Computed values

amorphous InGaZnO4 generated with a cooling rate of 270 K/ps, In atom (bonded to 6 O; 2.92 Å from the defect) at an O vacancy holding two H (charge 0; as two H on metals; the missing O was bonded to 2 In and 1 Ga; nearest metals Ga at 1.8 Å, In at 2.3 Å, Zn at 2.8 Å, In at 2.9 Å and Zn at 3.5 Å) | DFT-r2SCAN (remark: not checked against measurements; a learned potential made the glass; includes a lasting rearrangement of the glass; with the core hole its sign may differ) | In 1s binding energy shift without final-state effects, relative to the In average in the defect-free film: 0.01 eV | initial-state In 1s core-level binding energy shift relative to the same atom in the defect-free structure: -0.06 eV